olivine magnesium orthogermanate by r2SCAN -> c_V(298 K) 0.680 J/g·K
CaMg2P2 (space group P-3m1) by r2SCAN -> c_V(298 K) 0.738 J/g·K